{"formula": "Si(100)-(2×1), with one H on each dimer atom", "case": "etch step (*Si)2(*SiH)SiCl + HF(g) → (*Si)2SiClF + *SiH2 (HF breaking the Si-Si dimer bond), 1.18 nm² cell", "xc": "rev-vdW-DF2//r²SCAN+rVV10", "remark": "not checked against measurements", "initial-state adsorption energy Ead (negative for binding) [eV]": -0.32, "product energy relative to the separated reactants [eV]": -1.16}
{"formula": "rutile-phase TiO2 in which, per 8 formula units, W occupies 2 of the Ti sites and 1 Ti site is left empty", "case": "most stable configuration found, fully relaxed, C2/m symmetry, ideal rutile axes, a ≤ b", "xc": "PBEsol on r²SCAN+rVV10 geometries", "remark": "not checked against measurements; its symmetry isn't settled", "site-averaged aa component of the Ti Born effective charge tensor [e]": 5.79, "average Z*bb(Ti) [e]": 5.79, "mean Z*cc(Ti) [e]": 6.83, "site-averaged aa component of the W Born effective charge tensor [e]": 8.50, "average Z*bb(W) [e]": 8.50, "mean Z*cc(W) [e]": 7.12}
{"formula": "elementary step SiHI3* + * → SiHI2* + I* on C54-TiSi2(111) with Si termination", "xc": "harmonic transition-state theory on RPBE//rev-vdW-DF2", "log10(k_rev/s⁻¹) at 300 °C, per site at unit coverages": 0.8, "log10 of the reaction probability per gas-surface collision at 300 °C": -11.4}
{"formula": "single Ir adatom at a B-type step on Ir(111) with 50% Ru in the edge row, at every other site", "xc": "transition-state theory on r²SCAN+rVV10 with PBEsol's prefactor", "remark": "this method missed its lab check on barriers; the slab's magnetism may be an artefact; the added element's arrangement is assumed; the prefactor is assumed, and may be tenfold off", "per-path rate constant for interlayer exchange down the step at 25 °C [s⁻¹]": 730000, "per-path rate constant for interlayer exchange down the step at 100 °C [s⁻¹]": 1.5e+07, "per-path rate constant for interlayer exchange down the step at 250 °C [s⁻¹]": 4.6e+08, "per-path rate constant for interlayer exchange down the step at 400 °C [s⁻¹]": 3.1e+09}
{"formula": "amorphous SiO2 with 4.1 OH per nm²", "case": "C atom (in C4H10OSi; bonded to 3 H and O) of the adsorbed product of the step O-H* + O-Si(nPr)(OMe)2* → (O)2Si(nPr)(OMe)* + MeOH (earlier: Si(nPr)(OMe)3 binds at O-H and loses OMe as MeOH), coverage 0.69 per nm²", "xc": "r²SCAN ΔSCF on r²SCAN+rVV10 geometries", "remark": "its lab check passed, but had no case like this; one small patch, and a learned potential made the glass; the surface is metastable, as it has a lower form; the product may have lower forms", "C 1s core-electron binding energy (CEBE) from the adsorbate-free substrate's vacuum level on a scale anchored to one measured line [eV]": 292.48}
{"formula": "AlN with 16.7% cation-site La doping in the layered-hexagonal (h-BN-type) phase, layers held planar", "case": "epitaxially strained to the (0001) plane of the wurtzite phase at 0% biaxial strain, single Al40La8N48 SQS", "xc": "LDA", "remark": "not checked against measurements", "a-axis lattice constant [Å]": 3.224, "c-axis length [Å]": 5.085}
{"formula": "hydroxylated monoclinic ZrO2(-111), with 4.5 bridging OH per nm²", "case": "reaction O-H* + HfCpCl3 → O-Hf(C5H5)Cl2* + HCl (HfCpCl3 = trichloro(cyclopentadienyl)hafnium), 1.33 nm² cell", "xc": "r²SCAN+rVV10", "remark": "this method missed its lab check on barriers; a higher saddle may lie on the way; an unconfirmed saddle; includes a rearrangement of the surface", "activation barrier from the adsorbed state [eV]": 1.55}
{"formula": "gaseous AlHF2⁺", "case": "doublet, cation of: difluorohydridoaluminium", "xc": "ωB97X-D3(BJ)", "harmonic wave number ν̃ of vibration 1 of 6 in order of increasing energy [cm^-1]": 206, "harmonic wave number ν̃ of vibration 2 of 6 in order of increasing energy [cm^-1]": 207, "harmonic wave number ν̃ of vibration 3 of 6 in order of increasing energy [cm^-1]": 241, "harmonic wave number ν̃ of vibration 4 of 6 in order of increasing energy [cm^-1]": 756, "harmonic wave number ν̃ of vibration 5 of 6 in order of increasing energy [cm^-1]": 855, "harmonic wave number ν̃ of vibration 6 of 6 in order of increasing energy [cm^-1]": 1134}
{"formula": "amorphous In-Ga-Zn oxide (In:Ga:Zn = 1:2:1)", "case": "O atom (bonded to 1 In, 1 Ga and 1 Zn; 2.98 Å from the defect) at an O vacancy (charge 0; the missing O was bonded to 1 In, 2 Ga and 1 Zn; nearest metals Ga at 1.6 Å, In at 1.7 Å, Ga at 2.1 Å, Zn at 2.5 Å and Zn at 3.6 Å)", "xc": "LAK on r²SCAN geometries", "remark": "such values missed their lab check; a learned potential made the glass", "¹⁷O C_Q [MHz]": 4.76}
{"formula": "formation of the Cu(OH2)⁺/Cl⁻ ion pair in electron collisions with free CuCl(OH2) molecules", "xc": "ωB97M-V//ωB97X-D3(BJ)", "remark": "not checked against measurements", "0 K thermochemical limit for the reaction [eV]": 7.29}
{"formula": "gaseous AlFCl2⁻", "case": "doublet, anion of: dichlorofluoroaluminium", "xc": "ωB97X-D3(BJ)", "interatomic distance d(Al-F) [Å]": 1.698, "center-to-ligand Al-Cl separation [Å]": 2.201, "θ(Cl–Al–Cl) [deg]": 107, "Cl–Al–F valence angle [deg]": 108}
{"formula": "diffusion of the pair of substitutional Al and a vacancy on Ti sites along the Σ3 (112)[1-10] symmetric tilt grain boundary in rock-salt TiN", "xc": "PBEsol", "remark": "not checked against measurements", "segregation energy of the defect from the TiN lattice interior (negative = trapped at the boundary) [eV]": -0.66}
{"formula": "I⁻ formation from gaseous PtI4 by electron-induced ion-pair dissociation, leaving a rearranged PtI3⁺ fragment", "xc": "B2GP-PLYP-D3(BJ)//ωB97X-D3(BJ)", "remark": "not checked against measurements; a ground state's spin is unsure", "0 K thermochemical limit for the reaction [eV]": 7.18}
{"formula": "rock-salt zirconium monophosphide", "case": "r2SCAN-relaxed structure", "xc": "r2SCAN", "ρλ at constant λ [×10⁻¹⁶ Ω m²]": 9.49}
{"formula": "pair of neutral Sn and Hg atoms in vacuum", "case": "collision: head-on, energy: CM frame, electronic state: lowest found", "xc": "scalar-relativistic LDA", "remark": "not checked against measurements", "closest-approach distance at 1 eV [Å]": 2.133, "closest-approach distance at 3 eV [Å]": 2.001, "closest-approach distance at 10 eV [Å]": 1.785, "closest-approach distance at 30 eV [Å]": 1.551, "closest-approach distance at 100 eV [Å]": 1.278, "closest-approach distance at 300 eV [Å]": 1.023}
{"formula": "amorphous Al2O3 with 7.2 OH per nm²", "case": "reaction O-H* + MoCl5 → O-MoCl4* + HCl at a full inhibitor layer of HCOOH (bound by HCOOH + OH* → CHO2* + H2O; 4.5 per nm²), 1.11 nm² cell", "xc": "rev-vdW-DF2//r²SCAN+rVV10", "remark": "not checked against measurements; an unconfirmed saddle; one patch of a glass that a learned potential made; other bonds change too; the slab has a lower form", "ΔETS (vs. separated reactants) [eV]": 1.06, "activation barrier from the adsorbed state [eV]": 2.26, "increase in TS energy caused by the inhibitor, relative to the uninhibited surface, each at its best site [eV]": 2.08}